HSE06 run on monoclinic ZnVO(PO₄) (No. 15) finished: highest V on-site moment magnitude within atom-centered spheres = 1.51 Bohr magnetons
r2SCAN+rVV10 run on CaIn2Bi (I-4m2) finished: mean Bader charge on calcium atoms = 1.33 e, mean Bader charge on indium atoms = -0.26 e, mean Bader charge on bismuth atoms = -0.80 e
r2SCAN+rVV10 run on rhombohedral NaScGa₂I₆ (No. 146) finished: avg. Bader vol. (Na) = 10.1 Å³, avg. Bader vol. (Sc) = 11.5 Å³, avg. Bader vol. (Ga) = 24.8 Å³, avg. Bader vol. (I) = 49.5 Å³
r2SCAN run on tetragonal RbEu₄F₁₀ (No. 139) finished: nearest-neighbour bond length d(Eu–F) = 2.34 Å, nearest-neighbour bond length d(Rb–F) = 2.82 Å
r2SCAN+rVV10 run on rhombohedral Ag₂TcI₆ (No. 148) finished: cell volume per atom = 33 Å3/atom
r2SCAN run on LuCuIn (P-62m) finished: shear modulus μ = 48.0 GPa, E = 122 GPa, Poisson ratio = 0.27, mass per unit volume = 9.87 g/cm3, bulk modulus = 89.4 GPa, A^U = 2.3
r2SCAN run on tetragonal MnFeZn (No. 107) finished: absorption cross section per unit volume of a small sphere in water from 400 to 700 nm = 19 μm²/μm³, absorption cross section per unit volume of a small sphere in water from 700 to 1350 nm = 5.5 μm²/μm³
r2SCAN+rVV10 run on C14H15BrN2O (P21) finished: avg. Bader vol. (C) = 9.9 Å³, avg. Bader vol. (H) = 6.1 Å³, avg. Bader vol. (O) = 15.4 Å³, avg. Bader vol. (N) = 15.5 Å³, avg. Bader vol. (Br) = 36.5 Å³
r2SCAN run on La2MnAlS6 (P21/c) finished: enthalpy of formation = -1.8 eV per atom
r2SCAN run on cubic HfCo₄Cu (No. 216) finished: enthalpy of formation = -0.1 eV per atom
r2SCAN run on WNiPt6 (I4/mmm) finished: DOS at EF with SOC = 0.66 per eV per atom, E_coh (SOC) = 5.55 eV per atom
r2SCAN+U run on C-type VP3O9 (Cc) finished: magnetic ordering (Curie) temperature = 3.3 K, magnetic transition temperature (MFA) = 5.9 K, Weiss temperature θW = 5.5 K, spin-wave bandwidth = 3.2 meV, spin-wave stiffness coefficient = 4.4 meV Å², exchange stiffness parameter = 0.02 pJ/m
r2SCAN run on orthorhombic TaNb₂C₂ (No. 71) finished: enthalpy of formation = -0.6 eV per atom
r2SCAN run on hexagonal CaCuSi (No. 187) finished: nearest-neighbour bond length d(Cu–Si) = 2.33 Å, nearest-neighbour bond length d(Ca–Si) = 3.16 Å
r2SCAN+rVV10 run on triclinic C₁₂H₁₉N₃O₂ (No. 2) finished: energy spacing of the two uppermost valence bands = 0.16 eV
r2SCAN run on Pt2Al (Pnma) finished: imaginary part of the interband dielectric function at 3 eV = 13, imaginary part of the interband dielectric function at 5 eV = 6.5